Relaxed structures from a DFT study of Ti on Si's site near the interface of pseudomorphic Si0.75Ge0.25 on Si(001)

They can include metastable forms and reference structures, such as a clean host or a free molecule. Learned potentials proposed many of the starting structures, and made any amorphous part.

A periodic cell (Ge30Si209Ti), relaxed in HSE06:
240
Lattice="12.174 0 0 0 12.174 0 0 0 32.9198" pbc="T T T"
Si 7.914 0.599 0.68
Si 11.564 1.855 0.686
Si 3.037 3.031 0.706
Si 6.678 4.288 0.683
Ge 10.343 5.474 0.708
Si 1.83 6.683 0.703
Si 5.468 7.926 0.701
Ge 9.12 9.135 0.708
Ge 0.63 10.307 0.685
Si 4.27 11.565 0.709
Si 6.106 6.11 2.048
Ge 0.013 0.025 2.08
Si 3.661 1.215 2.072
Ge 7.31 2.444 2.076
Si 10.97 3.633 2.099
Si 2.406 4.849 2.054
Si 9.751 7.308 2.113
Si 1.231 8.477 2.102
Si 4.855 9.738 2.08
Si 8.469 10.979 2.08
Ge 4.249 5.496 3.432
Si 7.91 6.711 3.429
Si 1.867 0.609 3.457
Si 5.469 1.796 3.454
Si 9.165 3.03 3.468
Si 0.604 4.275 3.453
Si 11.581 7.89 3.467
Si 3.04 9.134 3.459
Si 6.667 10.354 3.451
Ge 10.305 11.568 3.489
Si 6.089 0.003 4.83
Ge 8.533 4.879 4.845
Si 0.005 6.076 4.849
Si 3.609 7.319 4.835
Si 7.29 8.518 4.777
Si 10.972 9.705 4.815
Si 2.467 10.974 4.814
Si 9.722 1.247 4.884
Ge 1.214 2.432 4.859
Ge 4.87 3.625 4.872
Si 7.889 0.646 6.209
Si 10.384 5.463 6.242
Si 1.821 6.68 6.218
Ge 5.479 7.884 6.198
Ge 9.13 9.081 6.188
Ge 0.618 10.362 6.208
Si 4.261 11.617 6.19
Si 11.539 1.821 6.258
Si 3.03 3.047 6.28
Si 6.709 4.252 6.257
Si 12.169 0.018 7.628
Si 3.657 1.221 7.611
Si 7.306 2.438 7.611
Si 10.967 3.646 7.622
Si 2.428 4.876 7.617
Si 6.08 6.051 7.618
Si 9.713 7.249 7.601
Si 1.207 8.497 7.573
Ge 4.881 9.789 7.591
Ge 8.545 10.983 7.598
Si 1.829 0.614 8.968
Si 5.478 1.853 8.97
Si 9.14 3.021 8.974
Si 0.613 4.265 8.993
Si 4.261 5.442 8.979
Si 7.904 6.647 8.966
Ge 11.54 7.923 8.982
Ge 3.005 9.142 8.993
Si 6.715 10.37 8.983
Si 10.377 11.574 9.02
Si 1.243 2.431 10.329
Si 8.507 4.831 10.324
Ge 6.117 0.03 10.374
Si 9.732 1.212 10.363
Si 4.866 3.643 10.369
Si 0.008 6.086 10.359
Ge 3.661 7.266 10.4
Ge 7.324 8.521 10.352
Si 10.953 9.762 10.409
Si 2.375 10.984 10.37
Ge 11.591 1.797 11.743
Si 3.033 3.024 11.719
Si 6.715 4.235 11.712
Ge 10.319 5.509 11.734
Si 7.953 0.627 11.787
Si 1.785 6.688 11.759
Si 5.512 7.889 11.769
Si 9.137 9.161 11.778
Si 0.608 10.342 11.769
Ge 4.22 11.576 11.762
Si 2.347 4.825 13.047
Si 3.6 1.24 13.145
Si 7.317 2.452 13.124
Si 6.206 6.079 13.065
Si 9.714 7.345 13.145
Si 1.248 8.527 13.125
Ge 10.936 3.653 13.181
Ge 4.886 9.709 13.186
Si 8.532 10.97 13.155
Si 0.008 12.134 13.163
Si 1.819 0.584 14.521
Ge 5.474 1.813 14.521
Si 9.076 3.068 14.544
Si 0.628 4.256 14.526
Ti 4.26 5.482 14.521
Si 7.932 6.706 14.535
Ge 11.567 7.956 14.514
Si 10.353 11.556 14.521
Si 3.018 9.127 14.558
Si 6.738 10.352 14.555
Ge 9.715 1.22 15.917
Ge 1.228 2.424 15.926
Si 8.512 4.885 15.916
Ge 0.02 6.08 15.935
Si 7.315 8.521 15.91
Si 10.945 9.776 15.931
Si 2.425 10.959 15.905
Si 6.087 12.141 15.929
Si 4.902 3.595 16.025
Si 3.626 7.39 16.011
Si 7.877 0.596 17.314
Si 11.555 1.829 17.323
Si 3.06 3.031 17.343
Si 6.725 4.268 17.321
Si 10.326 5.466 17.301
Si 5.501 7.943 17.305
Si 9.129 9.131 17.285
Si 0.606 10.36 17.284
Si 4.25 11.556 17.279
Si 1.837 6.713 17.351
Si 3.651 1.194 18.674
Si 7.316 2.435 18.675
Si 10.95 3.655 18.671
Si 2.444 4.87 18.68
Si 6.088 6.099 18.659
Si 9.736 7.307 18.652
Si 1.201 8.542 18.675
Si 4.876 9.755 18.668
Si 8.513 10.949 18.661
Si 12.172 12.173 18.663
Si 1.822 0.6 20.029
Si 5.48 1.827 20.022
Si 9.136 3.037 20.037
Si 0.607 4.265 20.024
Si 4.269 5.484 20.027
Si 7.913 6.704 20.019
Si 11.552 7.919 20.025
Si 3.043 9.137 20.019
Si 6.695 10.357 20.033
Si 10.343 11.561 20.017
Si 6.092 0.009 21.388
Si 9.744 1.211 21.387
Si 1.216 2.435 21.38
Si 4.872 3.654 21.382
Si 8.52 4.873 21.379
Si 12.171 6.092 21.38
Si 3.65 7.31 21.38
Si 7.301 8.525 21.384
Si 10.946 9.741 21.385
Si 2.433 10.954 21.388
Si 7.917 0.61 22.747
Si 11.569 1.824 22.742
Si 3.042 3.047 22.737
Si 6.697 4.262 22.74
Si 10.347 5.48 22.738
Si 1.824 6.699 22.738
Si 5.476 7.916 22.74
Si 9.124 9.133 22.746
Si 0.604 10.345 22.741
Si 4.261 11.57 22.74
Si 0.001 -0.001 24.101
Si 3.651 1.222 24.097
Si 7.307 2.438 24.1
Si 10.956 3.653 24.097
Si 2.433 4.872 24.095
Si 6.085 6.088 24.097
Si 9.738 7.304 24.099
Si 1.214 8.522 24.1
Si 4.869 9.742 24.098
Si 8.52 10.958 24.106
Si 1.826 0.612 25.457
Si 5.478 1.827 25.454
Si 9.131 3.044 25.458
Si 0.608 4.264 25.455
Si 4.259 5.479 25.453
Si 7.912 6.694 25.456
Si 11.562 7.913 25.458
Si 3.042 9.134 25.454
Si 6.692 10.348 25.46
Si 10.348 11.567 25.461
Si 6.083 0.001 26.815
Si 9.739 1.22 26.82
Si 1.217 2.439 26.815
Si 4.868 3.652 26.811
Si 8.519 4.868 26.816
Si 12.171 6.087 26.817
Si 3.65 7.306 26.809
Si 7.305 8.521 26.814
Si 10.956 9.74 26.817
Si 2.435 10.96 26.813
Si 7.908 0.609 28.173
Si 11.567 1.831 28.176
Si 3.045 3.046 28.172
Si 6.691 4.258 28.173
Si 10.344 5.475 28.173
Si 1.827 6.699 28.17
Si 5.477 7.91 28.166
Si 9.13 9.132 28.174
Si 0.611 10.35 28.171
Si 4.258 11.568 28.175
Si 0.005 0.002 29.529
Si 3.651 1.222 29.534
Si 7.297 2.432 29.534
Si 10.955 3.654 29.54
Si 2.436 4.874 29.528
Si 6.077 6.084 29.528
Si 9.733 7.301 29.527
Si 1.221 8.525 29.529
Si 4.872 9.735 29.522
Si 8.52 10.96 29.532
Si 1.827 0.61 30.892
Si 5.473 1.827 30.901
Si 9.123 3.039 30.891
Si 0.616 4.266 30.89
Si 4.255 5.48 30.896
Si 7.901 6.696 30.881
Si 11.564 7.908 30.875
Si 3.054 9.125 30.887
Si 6.69 10.349 30.886
Si 10.351 11.574 30.883
Si 8.493 4.866 32.233
Si 0.02 6.098 32.241
Si 7.273 8.514 32.238
Si 10.953 9.735 32.215
Si 2.475 10.961 32.235
Si 9.742 1.218 32.255
Si 1.22 2.438 32.251
Si 4.855 3.654 32.26
Si 3.649 7.304 32.263
Si 6.086 12.17 32.254

A periodic cell (Ge30Si209Ti, charge -1, net moment 1 μB), relaxed in HSE06:
240
Lattice="12.174 0 0 0 12.174 0 0 0 32.9198" pbc="T T T"
Si 7.914 0.599 0.68
Si 11.564 1.855 0.685
Si 3.037 3.032 0.705
Si 6.678 4.288 0.683
Ge 10.343 5.475 0.707
Si 1.83 6.683 0.703
Si 5.468 7.926 0.701
Ge 9.12 9.135 0.708
Ge 0.63 10.307 0.684
Si 4.27 11.565 0.707
Si 6.105 6.11 2.048
Ge 0.013 0.026 2.079
Si 3.662 1.215 2.071
Ge 7.31 2.444 2.075
Si 10.971 3.634 2.097
Si 2.407 4.85 2.055
Si 9.749 7.307 2.112
Si 1.231 8.477 2.102
Si 4.853 9.739 2.078
Si 8.469 10.98 2.079
Ge 4.248 5.497 3.434
Si 7.909 6.711 3.429
Si 6.665 10.355 3.449
Si 1.869 0.608 3.455
Si 5.469 1.797 3.454
Si 9.165 3.033 3.465
Si 0.604 4.274 3.453
Si 11.581 7.889 3.465
Si 3.039 9.134 3.459
Ge 10.305 11.569 3.486
Si 6.089 0.003 4.829
Ge 8.532 4.879 4.845
Si 0.006 6.077 4.848
Si 3.609 7.32 4.837
Si 7.287 8.52 4.775
Si 10.97 9.703 4.812
Si 2.467 10.974 4.813
Si 9.723 1.249 4.879
Ge 1.216 2.431 4.858
Ge 4.87 3.625 4.874
Si 7.89 0.65 6.204
Si 10.384 5.464 6.24
Si 1.821 6.68 6.219
Ge 5.479 7.885 6.201
Ge 9.126 9.085 6.183
Ge 0.616 10.358 6.204
Si 4.261 11.617 6.188
Si 11.541 1.818 6.254
Si 3.03 3.047 6.282
Si 6.71 4.253 6.26
Si 12.167 0.013 7.624
Si 3.657 1.22 7.612
Si 7.307 2.437 7.612
Si 10.972 3.643 7.614
Si 2.428 4.877 7.619
Si 6.08 6.052 7.621
Si 9.708 7.252 7.593
Si 1.206 8.498 7.574
Ge 4.88 9.792 7.593
Ge 8.547 10.991 7.594
Si 1.825 0.606 8.962
Si 5.477 1.856 8.973
Si 9.148 3.019 8.967
Si 0.611 4.264 8.991
Si 4.261 5.443 8.983
Si 7.906 6.649 8.965
Ge 11.531 7.926 8.974
Ge 3.006 9.14 8.997
Si 6.72 10.379 8.976
Si 10.378 11.575 9.023
Si 1.242 2.422 10.318
Si 8.512 4.825 10.315
Si 0.001 6.093 10.348
Ge 7.325 8.532 10.34
Ge 6.114 0.031 10.378
Si 9.731 1.213 10.367
Si 4.866 3.642 10.372
Ge 3.662 7.267 10.406
Si 10.954 9.762 10.412
Si 2.378 10.985 10.373
Ge 11.591 1.801 11.746
Si 3.017 3.028 11.708
Si 6.724 4.248 11.701
Ge 10.318 5.508 11.732
Si 1.773 6.677 11.747
Si 7.949 0.632 11.792
Si 5.531 7.884 11.758
Si 9.137 9.158 11.779
Si 0.612 10.338 11.774
Ge 4.22 11.575 11.774
Si 2.351 4.829 13.026
Si 6.197 6.077 13.05
Si 3.601 1.252 13.146
Si 7.304 2.46 13.123
Si 1.259 8.518 13.124
Ge 10.936 3.657 13.191
Si 9.712 7.342 13.152
Ge 4.887 9.695 13.186
Si 8.529 10.969 13.156
Si 0.011 12.135 13.165
Si 1.821 0.591 14.524
Ge 5.466 1.831 14.536
Si 9.068 3.07 14.542
Si 0.643 4.265 14.511
Ti 4.256 5.479 14.519
Si 7.917 6.698 14.522
Ge 11.573 7.953 14.511
Si 10.353 11.556 14.521
Si 3.025 9.111 14.571
Si 6.736 10.345 14.558
Ge 9.714 1.222 15.915
Ge 1.239 2.438 15.925
Si 8.501 4.885 15.918
Ge 0.033 6.08 15.936
Si 7.306 8.509 15.91
Si 10.946 9.773 15.929
Si 2.428 10.957 15.897
Si 6.085 12.143 15.921
Si 4.901 3.607 16.044
Si 3.629 7.381 16.029
Si 7.875 0.596 17.312
Si 11.561 1.834 17.316
Si 6.724 4.25 17.334
Si 10.326 5.466 17.291
Si 5.489 7.95 17.316
Si 9.125 9.127 17.28
Si 0.609 10.359 17.283
Si 4.25 11.555 17.28
Si 3.075 3.022 17.355
Si 1.84 6.729 17.363
Si 9.736 7.304 18.649
Si -0.001 0 18.66
Si 3.645 1.187 18.684
Si 7.328 2.432 18.687
Si 10.95 3.656 18.668
Si 2.443 4.87 18.677
Si 6.09 6.098 18.656
Si 1.191 8.544 18.685
Si 4.883 9.76 18.677
Si 8.512 10.947 18.657
Si 1.82 0.591 20.037
Si 5.481 1.824 20.023
Si 9.146 3.032 20.044
Si 0.609 4.265 20.022
Si 4.269 5.484 20.025
Si 7.911 6.702 20.017
Si 11.545 7.923 20.031
Si 3.042 9.139 20.02
Si 6.697 10.364 20.04
Si 10.343 11.561 20.014
Si 6.095 0.012 21.396
Si 9.751 1.207 21.393
Si 1.216 2.434 21.379
Si 4.872 3.654 21.379
Si 8.523 4.873 21.378
Si 12.17 6.091 21.379
Si 3.65 7.31 21.378
Si 7.302 8.525 21.383
Si 10.94 9.743 21.39
Si 2.431 10.948 21.396
Si 11.573 1.821 22.747
Si 3.043 3.046 22.735
Si 6.698 4.262 22.738
Si 10.347 5.48 22.739
Si 1.824 6.699 22.736
Si 5.475 7.916 22.738
Si 0.601 10.342 22.746
Si 4.262 11.569 22.743
Si 7.92 0.613 22.751
Si 9.12 9.135 22.75
Si 3.651 1.222 24.098
Si 7.309 2.44 24.102
Si 10.956 3.652 24.098
Si 2.433 4.871 24.093
Si 6.086 6.088 24.095
Si 9.737 7.304 24.099
Si 1.212 8.518 24.102
Si 4.869 9.741 24.099
Si 8.518 10.96 24.11
Si 0.003 12.171 24.106
Si 1.828 0.611 25.459
Si 5.479 1.828 25.454
Si 9.132 3.045 25.46
Si 0.608 4.263 25.455
Si 4.259 5.479 25.451
Si 7.912 6.694 25.456
Si 11.562 7.911 25.46
Si 3.041 9.133 25.454
Si 6.691 10.348 25.462
Si 10.348 11.567 25.463
Si 6.082 0.002 26.816
Si 9.739 1.22 26.821
Si 1.217 2.439 26.815
Si 4.868 3.653 26.811
Si 8.519 4.869 26.817
Si 12.171 6.086 26.818
Si 3.651 7.305 26.808
Si 7.305 8.52 26.814
Si 10.957 9.739 26.818
Si 2.436 10.959 26.814
Si 7.908 0.609 28.173
Si 11.567 1.831 28.177
Si 3.045 3.046 28.171
Si 6.691 4.258 28.173
Si 10.344 5.475 28.174
Si 1.827 6.699 28.17
Si 5.477 7.909 28.166
Si 9.129 9.132 28.175
Si 0.611 10.35 28.171
Si 4.258 11.567 28.176
Si 0.005 0.002 29.529
Si 3.651 1.222 29.534
Si 7.297 2.432 29.534
Si 10.955 3.654 29.54
Si 2.437 4.874 29.528
Si 6.077 6.084 29.528
Si 9.733 7.301 29.527
Si 1.222 8.525 29.529
Si 4.872 9.735 29.522
Si 8.52 10.96 29.533
Si 1.827 0.611 30.892
Si 5.473 1.827 30.9
Si 9.122 3.039 30.89
Si 0.616 4.266 30.889
Si 4.255 5.48 30.896
Si 7.901 6.696 30.881
Si 11.564 7.908 30.875
Si 3.054 9.125 30.886
Si 6.691 10.349 30.886
Si 10.351 11.574 30.883
Si 8.492 4.866 32.233
Si 0.02 6.099 32.241
Si 7.273 8.514 32.238
Si 10.953 9.735 32.215
Si 2.474 10.961 32.234
Si 9.742 1.218 32.255
Si 1.22 2.439 32.25
Si 4.855 3.654 32.26
Si 3.649 7.304 32.263
Si 6.086 12.17 32.253

A periodic cell (Ge30Si209Ti, charge -2), relaxed in HSE06:
240
Lattice="12.174 0 0 0 12.174 0 0 0 32.9198" pbc="T T T"
Si 7.915 0.599 0.68
Si 11.564 1.857 0.686
Si 3.039 3.032 0.705
Si 6.679 4.289 0.683
Ge 10.343 5.475 0.708
Si 1.83 6.684 0.704
Si 5.47 7.927 0.701
Ge 9.121 9.136 0.708
Ge 0.632 10.307 0.685
Si 4.271 11.566 0.709
Si 6.106 6.11 2.048
Ge 0.014 0.026 2.08
Si 3.661 1.215 2.072
Ge 7.311 2.444 2.075
Si 10.971 3.634 2.099
Si 2.406 4.849 2.054
Si 9.749 7.309 2.114
Si 1.231 8.476 2.104
Si 4.854 9.738 2.08
Si 8.469 10.98 2.081
Ge 4.249 5.497 3.433
Si 7.91 6.712 3.43
Si 1.869 0.61 3.458
Si 5.47 1.797 3.454
Si 9.167 3.032 3.467
Si 0.605 4.276 3.453
Si 11.58 7.891 3.468
Si 3.04 9.136 3.46
Si 6.667 10.355 3.452
Ge 10.305 11.569 3.49
Si 6.089 0.003 4.829
Ge 8.532 4.879 4.846
Si 0.005 6.076 4.848
Si 3.608 7.319 4.836
Si 7.29 8.518 4.778
Si 10.971 9.704 4.816
Si 2.469 10.974 4.814
Si 9.723 1.248 4.882
Ge 1.213 2.432 4.859
Ge 4.87 3.625 4.872
Si 7.89 0.648 6.206
Si 10.384 5.465 6.243
Si 1.821 6.681 6.219
Ge 5.479 7.885 6.2
Ge 9.129 9.083 6.19
Ge 0.619 10.363 6.207
Si 4.262 11.62 6.19
Si 11.539 1.823 6.259
Si 3.03 3.048 6.281
Si 6.709 4.253 6.26
Si 12.168 0.018 7.628
Si 3.656 1.223 7.614
Si 7.306 2.438 7.612
Si 10.965 3.647 7.623
Si 2.427 4.877 7.618
Si 6.079 6.051 7.621
Si 9.711 7.248 7.603
Si 1.206 8.497 7.574
Ge 4.881 9.791 7.594
Ge 8.545 10.988 7.6
Si 1.827 0.614 8.968
Si 5.478 1.858 8.972
Si 9.139 3.023 8.976
Si 0.612 4.267 8.993
Si 4.26 5.443 8.98
Si 7.903 6.647 8.967
Ge 11.539 7.924 8.983
Ge 3.004 9.143 8.995
Si 6.717 10.375 8.984
Si 10.378 11.577 9.022
Si 1.242 2.43 10.324
Si 8.501 4.83 10.326
Ge 7.322 8.522 10.348
Ge 6.117 0.033 10.375
Si 9.732 1.213 10.364
Si 4.868 3.645 10.37
Si 0.009 6.087 10.359
Ge 3.659 7.265 10.402
Si 10.951 9.762 10.41
Si 2.375 10.986 10.37
Ge 11.591 1.8 11.745
Si 3.031 3.026 11.714
Si 6.712 4.248 11.72
Ge 10.317 5.51 11.733
Si 7.953 0.631 11.788
Si 1.785 6.682 11.763
Si 5.513 7.889 11.768
Si 9.136 9.161 11.778
Si 0.609 10.341 11.77
Ge 4.22 11.578 11.767
Si 3.599 1.247 13.146
Si 7.313 2.454 13.125
Si 2.346 4.817 13.05
Si 6.187 6.09 13.081
Si 9.713 7.343 13.147
Si 1.249 8.525 13.125
Ge 10.93 3.656 13.185
Ge 4.884 9.705 13.187
Si 8.529 10.971 13.154
Si 0.009 12.133 13.163
Si 1.82 0.588 14.521
Ge 5.474 1.814 14.524
Si 9.072 3.068 14.545
Si 0.625 4.261 14.525
Ti 4.252 5.462 14.527
Si 7.929 6.704 14.534
Ge 11.566 7.959 14.513
Si 10.352 11.556 14.519
Si 3.016 9.125 14.56
Si 6.737 10.348 14.555
Ge 9.713 1.219 15.916
Ge 1.229 2.428 15.924
Si 8.51 4.885 15.917
Ge 0.021 6.083 15.936
Si 7.313 8.516 15.908
Si 10.945 9.777 15.931
Si 2.422 10.96 15.902
Si 6.088 12.137 15.926
Si 4.896 3.589 16.026
Si 3.641 7.385 15.994
Si 7.877 0.595 17.314
Si 11.556 1.83 17.323
Si 3.06 3.03 17.347
Si 6.723 4.261 17.321
Si 10.326 5.466 17.301
Si 1.848 6.72 17.345
Si 5.499 7.942 17.306
Si 9.128 9.13 17.285
Si 0.606 10.36 17.285
Si 4.249 11.554 17.278
Si 3.649 1.191 18.676
Si 7.32 2.433 18.677
Si 10.95 3.655 18.67
Si 2.442 4.872 18.677
Si 6.089 6.097 18.657
Si 9.736 7.306 18.652
Si 1.201 8.54 18.673
Si 4.876 9.753 18.669
Si 8.513 10.947 18.66
Si 12.172 12.172 18.663
Si 1.821 0.598 20.03
Si 5.481 1.826 20.021
Si 9.139 3.034 20.038
Si 0.608 4.266 20.022
Si 4.269 5.484 20.025
Si 7.912 6.702 20.017
Si 11.553 7.919 20.023
Si 3.042 9.137 20.018
Si 6.695 10.358 20.031
Si 10.343 11.56 20.017
Si 6.093 0.008 21.388
Si 9.746 1.209 21.39
Si 1.217 2.435 21.378
Si 4.871 3.653 21.378
Si 8.522 4.872 21.378
Si 12.17 6.092 21.379
Si 3.651 7.31 21.377
Si 7.3 8.524 21.382
Si 10.946 9.74 21.385
Si 2.432 10.952 21.389
Si 7.918 0.61 22.748
Si 11.571 1.823 22.744
Si 3.043 3.046 22.735
Si 6.698 4.262 22.738
Si 10.347 5.48 22.739
Si 1.825 6.699 22.736
Si 5.476 7.915 22.739
Si 9.124 9.133 22.745
Si 0.604 10.344 22.743
Si 4.262 11.569 22.74
Si 3.652 1.22 24.096
Si 7.307 2.437 24.099
Si 10.957 3.652 24.096
Si 2.433 4.871 24.093
Si 6.086 6.087 24.095
Si 9.737 7.304 24.098
Si 1.215 8.52 24.1
Si 4.87 9.741 24.097
Si 8.52 10.957 24.105
Si 0.002 12.172 24.102
Si 1.828 0.611 25.457
Si 5.479 1.827 25.454
Si 9.132 3.044 25.457
Si 0.609 4.263 25.454
Si 4.26 5.478 25.452
Si 7.913 6.694 25.455
Si 11.563 7.912 25.457
Si 3.043 9.133 25.453
Si 6.694 10.348 25.459
Si 10.349 11.567 25.459
Si 6.084 0 26.815
Si 9.739 1.219 26.819
Si 1.218 2.438 26.814
Si 4.869 3.652 26.811
Si 8.519 4.867 26.816
Si 12.172 6.086 26.816
Si 3.652 7.305 26.808
Si 7.305 8.52 26.814
Si 10.957 9.739 26.816
Si 2.437 10.959 26.813
Si 7.91 0.609 28.172
Si 11.568 1.831 28.175
Si 3.046 3.046 28.172
Si 6.692 4.258 28.172
Si 10.345 5.474 28.173
Si 1.827 6.699 28.169
Si 5.478 7.91 28.166
Si 9.131 9.133 28.174
Si 0.612 10.35 28.171
Si 4.259 11.567 28.175
Si 0.006 0.002 29.529
Si 3.652 1.222 29.534
Si 7.298 2.431 29.533
Si 10.956 3.653 29.539
Si 2.437 4.874 29.527
Si 6.078 6.083 29.528
Si 9.734 7.3 29.526
Si 1.222 8.525 29.529
Si 4.872 9.735 29.523
Si 8.521 10.959 29.532
Si 1.829 0.611 30.892
Si 5.475 1.827 30.9
Si 9.124 3.039 30.89
Si 0.617 4.266 30.89
Si 4.256 5.48 30.897
Si 7.902 6.696 30.881
Si 11.565 7.908 30.875
Si 3.055 9.125 30.887
Si 6.692 10.349 30.886
Si 10.352 11.575 30.883
Si 8.493 4.866 32.233
Si 0.021 6.098 32.241
Si 7.274 8.514 32.237
Si 10.954 9.735 32.214
Si 2.476 10.961 32.235
Si 9.743 1.219 32.255
Si 1.221 2.438 32.251
Si 4.856 3.653 32.26
Si 3.65 7.304 32.264
Si 6.087 12.17 32.254
